Simulation summary

[DD-r2SCANH with spin-orbit coupling] Sr2GaSbS5 (space group Pnma, orthorhombic): excess of the least direct gap over the band gap by DD-r2SCANH = 0.01 eV
[DD-r2SCANH] rock-salt MgS: excess of the least direct gap over the band gap by DD-r2SCANH = 1.19 eV